DFT results

N vacancy in the near-interface region of a SiO2/Si3N4 heterostructure, at a depth of 3.1 Å in amorphous Si3N4 from interface 1, 3-fold coordinated by Si by HSE06 (remark: one site in one model; the glass itself may hold the carrier; not converged with the cell's size; this method missed its lab check) => vertical trap level E_T − E_V(a-Si3N4) for charge -3 → -4 4.88 eV, ionic relaxation energy in charge state -4 after a vertical transition from charge state -3 0.79 eV, vertical trap level E_T − E_V(a-Si3N4) for charge -4 → -3 3.30 eV, ionic relaxation energy in charge state -3 after a vertical transition from charge state -4 0.80 eV, configuration coordinate displacement ΔQ for the -3/-4 transition 3.3 amu^½ Å